Simulation summary

LAK on r²SCAN geometries gives a Zn atom (bonded to 4 O at 1.88 to 2.01 Å) in amorphous ternary oxide containing gallium and zinc in a mole ratio of 1 to 1 (defect-free, melt-quenched sample 2) (remark: such values missed their lab check; a learned potential made the glass) a nuclear quadrupole coupling constant C_Q of ⁶⁷Zn of -19.4 MHz.

TASK gives an O vacancy near the interface of amorphous SiO2 on amorphous InGaZnO4 (1.2 Å into the amorphous InGaZnO4 from interface 2, at a site bonded to 3 In) (remark: one site in one model; shallow levels aren't counted; includes a wider rearrangement of the stack; a lower structure may be missing) an energetically favored charge state with the Fermi level at the top of the valence band of amorphous InGaZnO4 of 2 e and an equilibrium charge state at E_F = E_C in a-InGaZnO4 of -2 e.

r²SCAN-D4//ωB97X-D3(BJ) gives gaseous Rh(C5Me5) (name: (pentamethylcyclopentadienyl)rhodium) (remark: the singlet is spin-contaminated, so the true gap is probably about twice this) a triplet-to-singlet electronic energy change of 0.21 eV.

DFT-LDA gives Sc-substituted wurtzite GaN (8.33% cation-site substitution) ((0001) film, in-plane biaxial strain +2%, a single quasi-random Ga44Sc4N48 configuration, best (lowest) unconstrained path found for reversing P in 48 f.u.) (remark: not checked against measurements) a switching barrier E_b of 100.8 meV per formula unit.

r2SCAN meta-GGA gives the metal atom (of those within 4 Å) whose 1s level changes most at an O vacancy (charge +2) in amorphous ternary oxide containing gallium and zinc in a mole ratio of 1 to 2 (remark: such values missed their lab check; a learned potential made the glass; some sites include a lasting rearrangement of the glass) a mean absolute ⁶⁷Zn quadrupolar coupling constant C_Q over 6 sites where that atom is Zn of 37.0 MHz, a 6-site minimum of the magnitude of C_Q = eQV_zz/h for Zn-67 where the atom in question is Zn of 18.5 MHz, a max abs(C_Q) of ⁶⁷Zn over 6 sites where the atom is Zn of 54.2 MHz and a spread (1 s.d.) in the absolute value of the nuclear quadrupole coupling constant C_Q of ⁶⁷Zn among 6 sites where the atom is zinc of 15.6 MHz.

B3LYP-D4/C-PCM gives the second transition state in the aqueous cleavage of the Ge-O bond of GeH3-OH by HF (3 further explicit waters, etchant at 1 mol/L, associative path; at this point: 2 H transfers) a Ge–O distance to the leaving group of 1.970 Å and a modulus of the imaginary frequency ω_i of 241 cm⁻¹.

rev-vdW-DF2//r²SCAN+rVV10 predicts that initially bare amorphous InGaZnO4, after replacing 1.7 O per nm² by 2 F each (1.16 nm² cell) (remark: one patch of a glass that a learned potential made) has a ΔV_vac relative to the unmodified surface, referenced to the bulk-like potential in the slab interior of 0.20 eV.

r²SCAN+rVV10 gives a short-circuited SrRuO3/PbTiO3/SrRuO3 (001) capacitor with a tetragonal P4mm film and SrO-terminated electrodes (thickness 17 cation planes, terminated by TiO2, in-plane biaxial strain -3%, SrRuO3 in the cubic perovskite structure strained to match the ferroelectric, abrupt junctions, single-domain state, plane 1 at the interface that P points away from) (remark: not checked against measurements) an out-of-plane polar cation–anion displacement in cation layer 1 of 0.42 Å, an out-of-plane polar cation–anion displacement in cation layer 2 of 0.47 Å, an out-of-plane polar cation–anion displacement in cation layer 3 of 0.39 Å, an out-of-plane polar cation–anion displacement in cation layer 4 of 0.48 Å, an out-of-plane polar cation–anion displacement in cation layer 5 of 0.39 Å and an out-of-plane polar cation–anion displacement in cation layer 6 of 0.47 Å.

binary-encounter-Bethe (BEB) theory on Hartree-Fock orbitals with an ωB97M-V threshold gives gaseous MoBr (name: molybdenum monobromide) (remark: not checked against measurements; its ionization threshold is unsure; Hartree-Fock's electronic state may differ from DFT's) a 50 eV total electron ionisation (EI) cross-section of 10.2 Å², a 70 eV total electron ionisation (EI) cross-section of 10.3 Å², a 100 eV total electron ionisation (EI) cross-section of 9.61 Å², a 200 eV total electron ionisation (EI) cross-section of 7.30 Å², a 500 eV total electron ionisation (EI) cross-section of 4.17 Å² and a 1000 eV total electron ionisation (EI) cross-section of 2.50 Å².

HSE06 on r²SCAN geometries predicts that a Zn atom (bonded to 4 O; 3.06 Å from the defect) at interstitial H (charge -1; as H on metal; nearest metals In at 1.8 Å, Ga at 2.2 Å, Ga at 2.7 Å, Zn at 3.1 Å and In at 3.1 Å) in a-InGaZnO (In:Ga:Zn = 1:2:1) (remark: such values missed their lab check; a learned potential made the glass; usually not the lowest form at this charge) has a nuclear quadrupole coupling constant C_Q of ⁶⁷Zn of 24.3 MHz.

rev-vdW-DF2//r²SCAN+rVV10 predicts that the etch step *RuO + *Cl → RuOCl(g) (the Ru is an adatom, and takes Cl from the terrace) on Ru(0001) whose terrace holds 4.0 Cl atoms per nm² (A = 1.01 nm² per surface cell) (remark: not checked against measurements; a structure isn't fully relaxed) has an E(adsorbed product, lowest form found) − E(reactant state) of -0.45 eV.

harmonic transition-state theory on RPBE//rev-vdW-DF2 predicts that the surface reaction Al(Me-amd)Cl2(ads) → Al(Me-amd)Cl(ads) + Cl(ads) on IrAl(110) with Al/Ir termination (Me-amd: N,N'-dimethylacetamidinate) has a base-10 logarithm of the forward reaction rate constant in s⁻¹ at 200 °C of 9.9, a base-10 logarithm of the forward reaction rate constant in s⁻¹ at 300 °C of 10.6, a base-10 logarithm of the forward reaction rate constant in s⁻¹ at 400 °C of 11.0, a log10 k_b (s⁻¹ per site, unit coverages) at 300 °C of 11.0 and a log10 of the reactive sticking coefficient at 300 °C of -9.3.

HSE06 hybrid DFT gives CaIr2B2 [Fddd] (structure optimized with r2SCAN, axes chosen so that c > b > a) a ballistic conductance per unit area across the (001) plane of 0.106 ×10¹⁵ S/m², a ballistic conductance per unit area across the (100) plane of 0.124 ×10¹⁵ S/m², a ballistic conductance per unit area across the (010) plane of 0.185 ×10¹⁵ S/m², a ballistic conductance per unit area across the (110) plane of 0.148 ×10¹⁵ S/m², a ballistic conductance per unit area across the (101) plane of 0.131 ×10¹⁵ S/m² and a ballistic conductance per unit area across the (011) plane of 0.164 ×10¹⁵ S/m².

ωB97M-V//ωB97X-D3(BJ) predicts that the splitting of Ga(CF3)2⁺ in vacuum into neutral Ga(CF3) and the CF3 cation (remark: not checked against measurements) has an E_diss at 0 K of 2.07 eV.

rev-vdW-DF2//r²SCAN+rVV10 gives GaEt3 adsorbed on bare α-Al2O3(0001) (undissociated, 0.73 molecules/nm²) (remark: not checked against measurements; at best metastable, as a reacted form is lower in r2SCAN+rVV10) an adsorption energy (negative if bound) of -1.85 eV.

RPBE//rev-vdW-DF2 gives the reaction SiOCH(CH2N(CH3)2)(CH3)* → dmap* + Si* on Ni/Si-terminated NiSi(010) (axes b < a < c) (dmap: 1-dimethylamino-2-propoxide) (remark: not checked against measurements) a reaction energy with each species adsorbed separately of -0.09 eV.

r2SCAN meta-GGA gives an O atom (neighbours Ga at 1.89 Å (which has 4 O), Zn at 1.97 Å (3 O), Zn at 2.13 Å (4 O), In at 2.60 Å (6 O); 3.42 Å from the defect) at an O vacancy (charge +1; the missing O was bonded to 1 In, 1 Ga and 2 Zn; nearest metals Zn at 1.9 Å, Zn at 1.9 Å, In at 2.2 Å, Ga at 2.9 Å and Ga at 3.6 Å) in a-InGaZnO (In:Ga:Zn = 1:1:2) (remark: not checked against measurements; a learned potential made the glass; it may ionize in a larger cell; this form is never the stable one in HSE06) a contact hyperfine parameter for O-17 of -28.8 MHz, a ¹⁷O hyperfine coupling A_xx (smallest-magnitude principal value) of -20.7 MHz, an intermediate-magnitude principal value of the ¹⁷O hyperfine tensor of -21.0 MHz and an oxygen-17 principal hyperfine parameter A of largest magnitude of -44.8 MHz.

DFT (PBEsol) predicts that a supported Rh_6 cluster on bare RuO2(110) (prior to any reaction with the substrate) (remark: the same calculation in r2SCAN+rVV10 missed its lab check; the slab's magnetism may be an artefact) has an energy of the heaped or upright form less the flat-lying form of -0.17 eV.

HSE06 hybrid DFT gives N_F in sellaite (magnesium fluoride) (atoms exchanged with reservoirs of the pure elements) (remark: not checked against measurements) an E_form (E_F at midgap) of 8.63 eV, a favored charge state for the Fermi level at the gap center of 0.00 e, a defect formation energy at the valence band maximum (q = +3) of 1.53 eV, a defect formation energy at the valence band maximum (q = +2) of 3.68 eV, a defect formation energy at the valence band maximum (q = +1) of 6.04 eV and a defect formation energy at the valence band maximum (q = 0) of 8.63 eV.

r²SCAN+rVV10 gives an O vacancy at the 180° domain boundary on the (010) plane in polar Pca2₁ Hf0.5Zr0.5O2 (cations ordered in alternating (001) layers, Pbca-type wall reversing the tetragonal pattern but keeping polar-layer registry, q = +2 defect on a 3-coordinate O site, (0.25, 0.75, 0.25) in the paraelectric parent cell, one per 53 Å² of wall, switching path with O going through the cation plane) (remark: not checked against measurements) a barrier to domain-wall motion in the defect-free reference, same wall area of 0.743 eV.

ωB97M-V//r²SCAN+rVV10 predicts that Si2Cl6 on fluorinated monoclinic HfO2(-111) with 18.3 F/nm² (undissociated, 0.76 molecules/nm²) (remark: not checked against measurements; the surface is metastable, as it has a lower form) has an adsorption energy (negative if bound) of -0.64 eV.

r2SCAN meta-GGA gives v_In–v_P in zincblende indium phosphide (charge state -2) a mean QTAIM charge q(In) of 3 atoms 5.1 Å from the centre of the defect of 0.80 e.

HSE06 ΔSCF on r²SCAN+rVV10 geometries gives an Al atom (bonded to O and 2 C, and to O of the surface) of intact adsorbed AlMe2(OiPr) on alpha-quartz SiO2(0001) bearing 9.7 geminal silanol groups per square nanometer (coverage = 0.70/nm2) (remark: not checked against measurements) an Al 2p3/2 XPS chemical shift with respect to Al bound to O and 2 C in gas-phase dimethylaluminium isopropoxide of -0.93 eV.

rev-vdW-DF2 predicts that the Si-terminated tetragonal MoSi2(112) surface with one Si atom at 0.5 Å depth replaced by Br (optimized geometry has Br off its nominal site) (remark: this method missed its lab check on pure metals) has an E_sub (Br from HBr(g) − ½H2(g), Si to Si(s)) of -0.53 eV and a segregation energy relative to the equivalent site 4.4 Å below the surface (negative if this site is favored) of -4.02 eV.